| crystal | system | method | remark | internuclear distance of the iridium-oxygen bond [Å] | d_min(Ir–Ir) [Å] | maximum Ir–Ir bond length [Å] | iridium–carbon bond distance to the adsorbate [Å] |
|---|---|---|---|---|---|---|---|
| O-covered Ir(111) (0.25 ML, fcc sites, 2×2) | surface Ir atom (bonded to O and 9 Ir, and to C of the adsorbate; 1.1 Å below the adsorbate-free surface's top heavy atom; one of 2 alike) beside intact adsorbed CH2, coverage 0.98 per nm² | r2SCAN+rVV10 | partly dissociated, with a bond stretched by over 18%; at best metastable, as a reacted form is lower | 2.06 | 2.64 | 2.87 | 2.01 |